[r²SCAN+rVV10] BiCO3 (R-3m): average QTAIM atomic volume of Bi = 22.7 Å³, average QTAIM atomic volume of C = 3.1 Å³, average QTAIM atomic volume of O = 13.6 Å³
[r2SCAN meta-GGA] Ti6NiP2 (P-62m): average QTAIM atomic volume of Ti = 11.5 Å³, average QTAIM atomic volume of Ni = 19.9 Å³, average QTAIM atomic volume of P = 21.7 Å³
[r2SCAN meta-GGA] Sr3Ca7Ag4 (C2/m): average QTAIM atomic volume of Sr = 26.2 Å³, average QTAIM atomic volume of Ca = 26.2 Å³, average QTAIM atomic volume of Ag = 58.3 Å³
[r²SCAN+rVV10] AuInSb2 (P2/m): average QTAIM atomic volume of Au = 25.4 Å³, average QTAIM atomic volume of In = 23.9 Å³, average QTAIM atomic volume of Sb = 27.3 Å³
[r2SCAN meta-GGA] Sc4HfAu5 (P4/mmm): average QTAIM atomic volume of Sc = 11.0 Å³, average QTAIM atomic volume of Hf = 14.6 Å³, average QTAIM atomic volume of Au = 27.1 Å³
[r2SCAN meta-GGA] Rb3Li2PdF9 (P-3m1): average QTAIM atomic volume of Rb = 23.5 Å³, average QTAIM atomic volume of Li = 3.4 Å³, average QTAIM atomic volume of Pd = 10.2 Å³, average QTAIM atomic volume of F = 15.3 Å³
[r2SCAN meta-GGA] LiN (Immm): average QTAIM atomic volume of Li = 3.0 Å³, average QTAIM atomic volume of N = 14.9 Å³
[r²SCAN+rVV10] 1T-CrSe2: average QTAIM atomic volume of Cr = 10.1 Å³, average QTAIM atomic volume of Se = 25.3 Å³